Calculated properties

At the PBE0-D3(BJ)//ωB97X-D3(BJ) level, the gas-phase dissociative ionization e⁻ + SnH3(tBu) → SnH2(tBu)⁺ + H + 2 e⁻ (remark: not checked against measurements) shows a thermochemical threshold energy at 0 K of 9.90 eV.
According to ωB97M-V//ωB97X-D3(BJ), the gas-phase dissociative electron attachment e⁻ + SiClI → SiI⁻ + Cl (remark: not checked against measurements) has a thermochemical threshold energy at 0 K of 2.98 eV.
According to ωB97M-V//ωB97X-D3(BJ), the gas-phase ion-pair formation e⁻ + HfF4(OMe2) → HfF4⁻ + Me2O⁺ + e⁻ (remark: not checked against measurements) has a thermochemical threshold energy at 0 K of 10.28 eV.
According to B2GP-PLYP-D3(BJ)//ωB97X-D3(BJ), the dissociative attachment process e + GeOI$_2$ → I⁻ + GeOI in the gas phase (remark: not checked against measurements) has a thermochemical threshold energy at 0 K of -0.66 eV.
According to CCSD(T)//ωB97X-D3(BJ), the dissociative attachment process e + CoF(CO) → F⁻ + Co(CO) in the gas phase (remark: not checked against measurements) has a thermochemical threshold energy at 0 K of 2.22 eV.
At the B2GP-PLYP-D3(BJ)//ωB97X-D3(BJ) level, F atom elimination from TaFCl$_4$ upon gas-phase electron capture to leave the TaCl$_4$⁻ anion (remark: not checked against measurements; a ground state's spin is unsure) shows a thermochemical threshold energy at 0 K of 3.65 eV.
At the ωB97M-V//ωB97X-D3(BJ) level, RuOCl⁺ formation from gas-phase RuOCl$_2$ (e⁻ + RuOCl$_2$ → RuOCl⁺ + Cl + 2e⁻) (remark: not checked against measurements; a ground state's spin is unsure) shows a thermochemical threshold energy at 0 K of 12.51 eV.
According to PBE0-D3(BJ)//ωB97X-D3(BJ), H atom elimination from SbH$_2$(NCO) upon gas-phase electron capture to leave the SbH(NCO)⁻ anion (remark: not checked against measurements) has a thermochemical threshold energy at 0 K of 0.89 eV.
According to CCSD(T)//ωB97X-D3(BJ), the reaction GeH(OH)$_2$(g) + e⁻ → GeH(OH)⁻(g) + OH(g) (remark: not checked against measurements) has a thermochemical threshold energy at 0 K of 2.20 eV.
According to B2GP-PLYP-D3(BJ)//ωB97X-D3(BJ), the gas-phase dissociative electron attachment e⁻ + AlMe2Et → AlMe2⁻ + C2H5 (remark: not checked against measurements) has a thermochemical threshold energy at 0 K of 2.40 eV.
According to B2GP-PLYP-D3(BJ)//ωB97X-D3(BJ), the gas-phase ion-pair formation e⁻ + TaCl4(NHtBu) → TaCl4⁻ + NHtBu⁺ (rearranged) + e⁻ (remark: not checked against measurements; a ground state's spin is unsure) has a thermochemical threshold energy at 0 K of 6.84 eV.
At the CCSD(T)//ωB97X-D3(BJ) level, the gas-phase dissociative ionization e⁻ + CCl2 → CCl⁺ + Cl + 2 e⁻ shows a thermochemical threshold energy at 0 K of 12.05 eV.
According to CCSD(T)//ωB97X-D3(BJ), the dissociative attachment process e + HfCl$_4$(NH$_3$) → Cl⁻ + HfCl$_3$(NH$_3$) in the gas phase (remark: not checked against measurements) has a thermochemical threshold energy at 0 K of 1.65 eV.
At the r2SCAN-D4//ωB97X-D3(BJ) level, the gas-phase ion-pair formation e⁻ + isoprene → CH3C(CH2)CCH2⁺ + H⁻ + e⁻ (parent molecule: 2-methyl-1,3-butadiene) (remark: not checked against measurements) shows a thermochemical threshold energy at 0 K of 10.73 eV.
According to B2GP-PLYP-D3(BJ)//ωB97X-D3(BJ), the dissociative attachment process e + MoO$_2$ClI → Cl⁻ + MoO$_2$I in the gas phase (remark: not checked against measurements) has a thermochemical threshold energy at 0 K of 0.88 eV.
At the PBE0-D3(BJ)//ωB97X-D3(BJ) level, the gas-phase reaction e + RuH$_2$(CO) → CO⁺ + RuH$_2$ + 2e (remark: not checked against measurements) shows a thermochemical threshold energy at 0 K of 16.52 eV.
At the PBE0-D3(BJ)//ωB97X-D3(BJ) level, the reaction MoF$_2$(NH$_2$)(g) + e⁻ → MoF$_2$⁻(g) + NH$_2$(g) (remark: not checked against measurements; a ground state's spin is unsure) shows a thermochemical threshold energy at 0 K of 2.32 eV.
At the B2GP-PLYP-D3(BJ)//ωB97X-D3(BJ) level, the gas-phase dissociative electron attachment e⁻ + TeH(iPr) → TeH + iPr⁻ (remark: not checked against measurements) shows a thermochemical threshold energy at 0 K of 2.37 eV.
At the r2SCAN-D4//ωB97X-D3(BJ) level, the gas-phase dissociative ionization e⁻ + Sr(allyl)2 → Sr(allyl) + allyl⁺ + 2 e⁻ (remark: not checked against measurements) shows a thermochemical threshold energy at 0 K of 10.58 eV.
According to r2SCAN-D4//ωB97X-D3(BJ), the gas-phase dissociative electron attachment e⁻ + CoCp(PH3) → Co(PH3)⁻ (rearranged) + Cp (remark: not checked against measurements) has a thermochemical threshold energy at 0 K of 2.88 eV.
According to ωB97M-V//ωB97X-D3(BJ), the gas-phase dissociative electron attachment e⁻ + Al(iPr)Cl → Al(iPr) + Cl⁻ (remark: not checked against measurements) has a thermochemical threshold energy at 0 K of 0.02 eV.
According to CCSD(T)//ωB97X-D3(BJ), the gas-phase dissociative ionization e⁻ + tBuCHO → tBu + HCO⁺ + 2 e⁻ (parent molecule: 2,2-dimethylpropanal) has a thermochemical threshold energy at 0 K of 11.58 eV.
According to PBE0-D3(BJ)//ωB97X-D3(BJ), the gas-phase dissociative ionization e⁻ + AlHFCl → AlFCl + H⁺ + 2 e⁻ (remark: not checked against measurements) has a thermochemical threshold energy at 0 K of 17.03 eV.
According to B2GP-PLYP-D3(BJ)//ωB97X-D3(BJ), the gas-phase dissociative electron attachment e⁻ + GeH2(tBu) → GeH(tBu)⁻ + H (remark: not checked against measurements) has a thermochemical threshold energy at 0 K of 1.45 eV.